{"compound": "orthorhombic chromium monoboride(001) surface", "system": "film thickness 5.8 Å", "method": "rev-vdW-DF2", "vacuum work function [eV]": 5.03, "observed": "CrB (Cmcm): work function = 3.03 eV (298 K)"}
{"compound": "manganese monoboride", "system": "thin (001)-oriented layer, slab thickness of about 8 Å", "method": "LDA", "vacuum work function [eV]": 5.08}
{"compound": "FeB-type titanium monosilicide(010) surface", "space_group": "Pnma", "system": "film thickness 7.2 Å", "method": "LDA", "vacuum work function [eV]": 3.95}
{"compound": "iron mononitride", "system": "thin (110)-oriented layer, slab thickness of about 9 Å", "method": "r2SCAN", "vacuum work function [eV]": 5.06}
{"compound": "aluminum(111) surface", "system": "film thickness 4.7 Å", "method": "PBE", "vacuum work function [eV]": 4.17, "observed": "work function = 4.24 eV ((111) face, clean surface)"}
{"compound": "YScCl₂", "space_group": "P2/m", "system": "two-dimensional (2D) nanosheet, 2L", "method": "PBE+D3(BJ)", "vacuum work function [eV]": 4.54}
{"compound": "Ag3CuSn2", "space_group": "Immm", "system": "(010) surface, 4.2 Å film", "method": "PBE", "vacuum work function [eV]": 3.93}
{"compound": "breithauptite (nickel antimonide)", "space_group": "P6₃/mmc", "system": "(10-10) surface, film thickness 13.7 Å", "method": "LDA", "vacuum work function [eV]": 4.68}